DFT results

When a free-standing (001) film of 8 cation layers cut from monoclinic (P21/c) Hf0.5Zr0.5O2 (Hf and Zr in alternate planes, in-plane lattice relaxed, with areas as cut, bare) is calculated with one-shot HSE06 on r2SCAN+rVV10 orbitals and geometries (remark: not checked against measurements; the k-mesh can miss a band edge), the ionisation energy I measured to the upper of the slab's two vacuum levels is 8.44 eV, the ionisation potential referenced to the lower of the two faces' vacuum levels is 8.26 eV, the electron affinity of the surface with the higher vacuum level is 3.15 eV, the EA (lower-vacuum-level face) is 2.97 eV and the theoretical band gap E$_g$ (counting any surface states) is 5.29 eV.
When a t-ZrO$_2$ (110) slab in vacuum (P42/nmc, 4 cation layers) (planes indexed using lattice constants 3.6, 3.6, 5.2 Å, after adsorption of 2 H$_2$O on each face of the 26 Å² cell) is calculated with one-shot HSE06 on r2SCAN+rVV10 orbitals and geometries (remark: this method missed its lab check; sensitive to the arrangement of H; the k-mesh can miss a band edge), the bulk-referenced ionization potential (average of the two surfaces) is 6.70 eV.
We ran r2SCAN+rVV10 on an unsupported (001) thin film of brookite-phase TiO$_2$ with 6 cation layers (indices based on a 9.2 × 5.4 × 5.1 Å unit cell, bare surfaces) (remark: the same calculation in HSE06 missed its lab check; the k-mesh can miss a band edge) and found that its bulk-referenced ionization potential (average of the two surfaces) is 7.47 eV.
We ran one-shot HSE06 on r2SCAN+rVV10 orbitals and geometries on a free-standing (110) slab of polar orthorhombic (Pca21) HfO$_2$ with 8 cation layers (polarization along c, HF adsorbed on both sides, 1 per side per 36 Å² surface cell) (remark: this method missed its lab check; sensitive to the arrangement of H; the k-mesh can miss a band edge) and found that its bulk-referenced ionization potential (average of the two surfaces) is 8.40 eV.
We ran one-shot HSE06 on r2SCAN+rVV10 orbitals and geometries on a free-standing (100) film of 10 cation layers cut from rutile (P42/mnm) GeO2 (bare) (remark: this method missed its lab check; the k-mesh can miss a band edge) and found that its bulk-referenced ionization potential (average of the two surfaces) is 9.54 eV.
We ran one-shot HSE06 on r2SCAN+rVV10 orbitals and geometries on a freestanding (0001)-oriented film of wurtzite AlN (P63mc, 2 cation layers thick) (2×2 cell, with 3 × (OH⁻ added on the positive face and H⁺ added on the negative face) per 33 Å² cell, faces named by its polarization as cut) (remark: not checked against measurements; the film left that phase as it relaxed, and what it became depends on the search; the phase may yet survive in DFT; sensitive to the arrangement of H; the k-mesh can miss a band edge) and found that its IE (positive polar face) is 5.50 eV, its ionization energy (IE) at the face with negative polarization charge is 4.90 eV, its electron affinity χ of the positively poled surface is 1.61 eV, its depth of the conduction band minimum below the vacuum level of the negative polar face is 1.02 eV and its theoretical band gap E$_g$ (counting any surface states) is 3.89 eV.
When an unsupported (110) thin film of fluorite-structured CeO$_2$ (Fm-3m) with 8 cation layers (uncapped, biaxial strain: -2%) is calculated with r2SCAN+rVV10 (remark: not checked against measurements; the k-mesh can miss a band edge), the ionisation energy (mean of both faces) is 5.01 eV, the electron affinity χ (two-surface average) is 3.18 eV and the theoretical band gap E$_g$ (counting any surface states) is 1.82 eV.
We ran one-shot HSE06 on r2SCAN+rVV10 orbitals and geometries on a free-standing (10-10) film of 2 cation layers cut from wurtzite (P63mc) GaN (bare) (remark: not checked against measurements; the film left that phase as it relaxed, and what it became depends on the search; the k-mesh can miss a band edge) and found that its ionisation energy (mean of both faces) is 6.54 eV, its electron affinity χ (two-surface average) is 3.14 eV and its theoretical band gap E$_g$ (counting any surface states) is 3.40 eV.
We ran r2SCAN+rVV10 on a free-standing θ-Al$_2$O$_3$(001) slab (C2/m) with 6 cation layers (11.8 × 2.9 × 5.6 Å cell setting, 2×1 lateral supercell, uptake of 3 H$_2$O per 34 Å² of each surface) (remark: the same calculation in HSE06 missed its lab check; some molecules are loosely bound and turn easily; sensitive to the arrangement of H; the k-mesh can miss a band edge) and found that its ionization energy from the bulk VBM at the surface with the higher vacuum level is 7.39 eV and its E$_{vac}$ − E$_{VBM}$(bulk) on the side with the lower vacuum level is 6.91 eV.
We ran r2SCAN+rVV10 on an unsupported 6-cation-layer ZrO$_2$ ($\bar{1}$11) slab cleaved from the monoclinic P21/c phase (bare, doped with 1 Ge for Zr per 44 Å² cell, dopants in the outermost cation layer) (remark: not checked against measurements; the k-mesh can miss a band edge) and found that its ionisation energy I for the face near the dopant sites is 6.72 eV, its VBM depth below the far-side vacuum level is 6.86 eV, its surface electron affinity on the side of the slab closer to the dopants is 2.83 eV, its EA (far face) is 2.96 eV and its theoretical band gap E$_g$ (counting any surface states) is 3.89 eV.
We ran r2SCAN+rVV10 on a β-Ga$_2$O$_3$(001) slab in vacuum (6 cation layers, bulk space group C2/m) (12.2 × 3.0 × 5.8 Å cell setting, 2×1 lateral supercell, uptake of 2 HCl per 37 Å² of each surface) (remark: not checked against measurements; sensitive to the arrangement of H; the k-mesh can miss a band edge) and found that its ionisation energy (mean of both faces) is 6.73 eV, its electron affinity χ (two-surface average) is 4.86 eV and its theoretical band gap E$_g$ (counting any surface states) is 1.87 eV.
We ran one-shot HSE06 on r2SCAN+rVV10 orbitals and geometries on a (210) slab in vacuum with 16 cation layers cleaved from bulk rock-salt MgO (space group Fm-3m) (2 by 1 cell, each surface having taken up 4 H$_2$O for every 39 Å²) (remark: not checked against measurements; sensitive to the arrangement of H; the k-mesh can miss a band edge) and found that its ionisation energy (mean of both faces) is 4.93 eV, its electron affinity χ (two-surface average) is 0.71 eV and its theoretical band gap E$_g$ (counting any surface states) is 4.22 eV.